hydroxylated monoclinic HfO2(-111), with 2.3 terminal OH and 2.3 bridging OH per nm², C atom (bonded to 3 H and C; one of 6 alike) of intact adsorbed SiH2(NHtBu)2, coverage 0.76 per nm² by r²SCAN on r²SCAN+rVV10 geometries → net Bader charge of the carbon atom in the ground state 0.01 e, QTAIM charge of C in the presence of the core hole, including the hole's charge -1.08 e, Bader electron gain ΔN of the adsorbate in response to core ionization (overestimates the transferred charge) 0.12, spread of initial-state C 1s binding-energy shifts over like sites (maximum minus minimum) 0.31 eV